DFT results

Task: estimate the r2SCAN result for MgCo4Ge6 (space group I-42m).
Answer: net spin moment 0.00 μB per atom

Q: What does r2SCAN+rVV10 give for KYNi<sub>2</sub>Te<sub>4</sub> (space group P4mm)?
A: The enthalpy of formation is -0.70 eV atom⁻¹.

Q: What does HSE06 give for Tl<sub>3</sub>NbO<sub>4</sub> (space group Imm2)?
A: The enthalpy of formation is -1.59 eV atom⁻¹.

Task: estimate the DD-r2SCANH with spin-orbit coupling result for Sr<sub>2</sub>CdZn<sub>3</sub>P<sub>4</sub> (space group Pm).
Answer: calculated VBM–CBM gap 1.57 eV

Task: estimate the r2SCAN+rVV10, from the Fermi surface result for Nb<sub>5</sub>Te<sub>4</sub> (space group I4/m).
Answer: mean plasma frequency 2.79 eV

Q: What does HSE06 give for cesium arsenate (space group I-42m)?
A: The calculated VBM–CBM gap is 4.79 eV.

Q: What does r2SCAN+rVV10 give for jeppeite (K2Ti6O13) (space group C2/m)?
A: The enthalpy of formation is -3.25 eV atom⁻¹.

Task: estimate the r2SCAN result for BaCdO<sub>2</sub> (space group Pnma).
Answer: enthalpy of formation -2.05 eV atom⁻¹